Simulation summary

the aqueous cleavage of the Ge-Ge bond of GeH(OH)2-GeH3 (a cluster model of germanium) by water (helped by NH3), 3 further explicit waters, etchant at 1 mol/L, associative path by PBE0-D3(BJ)/SMD//B3LYP-D4 (remark: this method missed its lab check; the change with temperature is unreliable; ωB97M-V's barriers for Ge and SiGe are far above those from measured etch rates) => log10 k (Eyring, per bond, k in s⁻¹, 80 °C, 1 M etchant) -3.4